First-principles data

| Compound | Space group | Functional | Result | observed |
|---|---|---|---|---|
| KCaBiBr6 | P-31c | r2SCAN+rVV10 shifted to the HSE06 gap | RI (long-wavelength limit) 1.92; electronic contribution to the dielectric constant 3.69; refractive index n (λ = 589 nm) 1.99; birefringence Δn at long wavelengths 0.021; birefringence Δn at 589 nm 0.025; νd 17 | - |
| Cu₂Y₂O₅ | No. 62 | r2SCAN shifted to the HSE06 gap | RI (long-wavelength limit) 2.14; electronic contribution to the dielectric constant 4.59; refractive index n (λ = 589 nm) 2.39; birefringence Δn at long wavelengths 0.140; birefringence Δn at 589 nm 0.333; absorption threshold for vertical transitions at α = 1 μm⁻¹ 2.49 eV | - |
| MgMnVP₂O₈F₂ | No. 1 | r2SCAN+U shifted to the HSE06 gap | RI (long-wavelength limit) 1.87; electronic contribution to the dielectric constant 3.49; refractive index n (λ = 589 nm) 1.33; birefringence Δn at long wavelengths 0.370; birefringence Δn at 589 nm 0.878; absorption threshold for vertical transitions at α = 1 μm⁻¹ 1.65 eV | - |
| PaAuCsTe₃ | No. 63 | r2SCAN+rVV10 shifted to the HSE06 gap | RI (long-wavelength limit) 2.67; electronic contribution to the dielectric constant 7.12; refractive index n (λ = 589 nm) 2.95; birefringence Δn at long wavelengths 0.281; birefringence Δn at 589 nm 0.433; absorption threshold for vertical transitions at α = 1 μm⁻¹ 1.77 eV | - |
| ScMnLa₂S₆ | No. 14 | r2SCAN shifted to the HSE06 gap | RI (long-wavelength limit) 2.99; electronic contribution to the dielectric constant 8.95; refractive index n (λ = 589 nm) 2.94; birefringence Δn at long wavelengths 0.233; birefringence Δn at 589 nm 0.208; absorption threshold for vertical transitions at α = 1 μm⁻¹ 0.86 eV | - |
| IrPdSr₃O₆ | No. 15 | r2SCAN shifted to the HSE06 gap | RI (long-wavelength limit) 2.25; electronic contribution to the dielectric constant 5.07; refractive index n (λ = 589 nm) 2.33; birefringence Δn at long wavelengths 0.231; birefringence Δn at 589 nm 0.546; absorption threshold for vertical transitions at α = 1 μm⁻¹ 1.64 eV | - |
| Al₂AgRbCl₈ | No. 147 | r2SCAN+rVV10 shifted to the HSE06 gap | RI (long-wavelength limit) 1.68; electronic contribution to the dielectric constant 2.84; refractive index n (λ = 589 nm) 1.70; birefringence Δn at long wavelengths 0.001; birefringence Δn at 589 nm 0.001; νd 50 | - |
| mercuric chromate | No. 14 | r2SCAN shifted to the HSE06 gap | RI (long-wavelength limit) 2.25; electronic contribution to the dielectric constant 5.08; refractive index n (λ = 589 nm) 2.39; birefringence Δn at long wavelengths 0.115; birefringence Δn at 589 nm 0.143; νd 12 | - |
| Ba2SrSnSe4 | P2/m | r2SCAN+rVV10 shifted to the HSE06 gap | RI (long-wavelength limit) 2.55; electronic contribution to the dielectric constant 6.51; refractive index n (λ = 589 nm) 2.81; birefringence Δn at long wavelengths 0.039; birefringence Δn at 589 nm 0.060; absorption threshold for vertical transitions at α = 1 μm⁻¹ 2.56 eV | - |
| Fr2KYCl6 | Fm-3m | r2SCAN+rVV10 shifted to the HSE06 gap | RI (long-wavelength limit) 1.66; electronic contribution to the dielectric constant 2.76; refractive index n (λ = 589 nm) 1.68; νd 44; absorption threshold for vertical transitions at α = 1 μm⁻¹ 6.59 eV; calculated absorption onset relative to the band gap 0.19 eV | - |
| C₁₄H₁₂F₃NO₄ | No. 2 | r2SCAN+rVV10 shifted to the HSE06 gap | RI (long-wavelength limit) 1.75; electronic contribution to the dielectric constant 3.05; refractive index n (λ = 589 nm) 1.84; birefringence Δn at long wavelengths 0.514; birefringence Δn at 589 nm 0.685; absorption threshold for vertical transitions at α = 1 μm⁻¹ 3.27 eV | - |
| NaSb₂F₇·H₂O | No. 14 | r2SCAN shifted to the HSE06 gap | RI (long-wavelength limit) 1.62; electronic contribution to the dielectric constant 2.62; refractive index n (λ = 589 nm) 1.64; birefringence Δn at long wavelengths 0.041; birefringence Δn at 589 nm 0.046; νd 39 | - |
| Rb3Mn2Br7 | I4/mmm | r2SCAN+U+rVV10 shifted to the HSE06 gap | RI (long-wavelength limit) 1.80; electronic contribution to the dielectric constant 3.23; refractive index n (λ = 589 nm) 1.84; birefringence Δn at long wavelengths 0.004; birefringence Δn at 589 nm 0.005; νd 28 | - |
| NbCaRbS₄ | No. 11 | r2SCAN+rVV10 shifted to the HSE06 gap | RI (long-wavelength limit) 2.23; electronic contribution to the dielectric constant 4.97; refractive index n (λ = 589 nm) 2.38; birefringence Δn at long wavelengths 0.091; birefringence Δn at 589 nm 0.118; νd 10 | - |
| ScY₃Li₄S₈ | No. 166 | r2SCAN shifted to the HSE06 gap | RI (long-wavelength limit) 2.35; electronic contribution to the dielectric constant 5.51; refractive index n (λ = 589 nm) 2.47; birefringence Δn at long wavelengths 0.099; birefringence Δn at 589 nm 0.126; absorption threshold for vertical transitions at α = 1 μm⁻¹ 3.63 eV | - |
| RuSr₂RbO₅ | No. 71 | r2SCAN shifted to the HSE06 gap | RI (long-wavelength limit) 2.17; electronic contribution to the dielectric constant 4.73; refractive index n (λ = 589 nm) 2.34; birefringence Δn at long wavelengths 0.159; birefringence Δn at 589 nm 0.287; νd 6.7 | - |
| Zn₂MnSiO₆H₂ | No. 14 | r2SCAN+U shifted to the HSE06 gap | RI (long-wavelength limit) 1.71; electronic contribution to the dielectric constant 2.94; refractive index n (λ = 589 nm) 1.74; birefringence Δn at long wavelengths 0.016; birefringence Δn at 589 nm 0.018; νd 43 | refractive index = 1.741 (hodgkinsonite, monoclinic, at 589 nm), size of the birefringence = 0.024 (hodgkinsonite) |
| potassium hexafluorotantalate | No. 225 | r2SCAN shifted to the HSE06 gap | RI (long-wavelength limit) 1.33; electronic contribution to the dielectric constant 1.78; refractive index n (λ = 589 nm) 1.34; νd 70; absorption threshold for vertical transitions at α = 1 μm⁻¹ 9.24 eV; calculated absorption onset relative to the band gap 0.46 eV | - |
| Ga₂AuCuO₄ | No. 187 | r2SCAN shifted to the HSE06 gap | RI (long-wavelength limit) 2.37; electronic contribution to the dielectric constant 5.63; refractive index n (λ = 589 nm) 2.51; birefringence Δn at long wavelengths 0.318; birefringence Δn at 589 nm 0.432; absorption threshold for vertical transitions at α = 1 μm⁻¹ 3.43 eV | - |
| Ti₁₁MgO₂₀ | No. 6 | r2SCAN+U shifted to the HSE06 gap | RI (long-wavelength limit) 2.40; electronic contribution to the dielectric constant 5.74; refractive index n (λ = 589 nm) 1.98; birefringence Δn at long wavelengths 0.154; birefringence Δn at 589 nm 0.405; absorption threshold for vertical transitions at α = 1 μm⁻¹ 1.39 eV | - |
| Sc₂CaS₄ | No. 62 | r2SCAN shifted to the HSE06 gap | RI (long-wavelength limit) 2.54; electronic contribution to the dielectric constant 6.45; refractive index n (λ = 589 nm) 2.74; birefringence Δn at long wavelengths 0.065; birefringence Δn at 589 nm 0.092; absorption threshold for vertical transitions at α = 1 μm⁻¹ 2.76 eV | - |
| ThNa₂Cs₂O₄ | No. 12 | r2SCAN shifted to the HSE06 gap | RI (long-wavelength limit) 1.79; electronic contribution to the dielectric constant 3.22; refractive index n (λ = 589 nm) 1.83; birefringence Δn at long wavelengths 0.078; birefringence Δn at 589 nm 0.092; νd 28 | - |
| VULiO₆ | No. 2 | r2SCAN shifted to the HSE06 gap | RI (long-wavelength limit) 1.88; electronic contribution to the dielectric constant 3.54; refractive index n (λ = 589 nm) 1.93; birefringence Δn at long wavelengths 0.063; birefringence Δn at 589 nm 0.066; νd 25 | - |
| CoLiNaO₃ | No. 15 | r2SCAN+U shifted to the HSE06 gap | RI (long-wavelength limit) 2.24; electronic contribution to the dielectric constant 5.04; refractive index n (λ = 589 nm) 2.56; birefringence Δn at long wavelengths 0.479; birefringence Δn at 589 nm 0.479; absorption threshold for vertical transitions at α = 1 μm⁻¹ 2.34 eV | - |